DFT results

[r2SCAN] SrZn2N2 (P-3m1): electronic dielectric constant = 7.35, minimum optical vibrational frequency = 129 cm⁻¹, ω_max(Γ) with LO–TO splitting = 519 cm⁻¹, Sr vibrational wavenumber (in phase with its own images) = 147 cm⁻¹
[r2SCAN] Rb2ZrO3 (Cmcm): electronic dielectric constant = 3.02, lowest optical phonon frequency at Γ = -16 cm⁻¹, ω_max(Γ) with LO–TO splitting = 751 cm⁻¹
[r2SCAN] LiSrN (P4_2/mmc): electronic dielectric constant = 5.87, minimum optical vibrational frequency = 116 cm⁻¹, ω_max(Γ) with LO–TO splitting = 632 cm⁻¹, Li vibrational wavenumber (in phase with its own images) = 409 cm⁻¹
[r2SCAN] Tl(CN)2 (I4_1/a): electronic dielectric constant = 2.67, lowest optical phonon frequency at Γ = 31 cm⁻¹, ω_max(Γ) with LO–TO splitting = 2235 cm⁻¹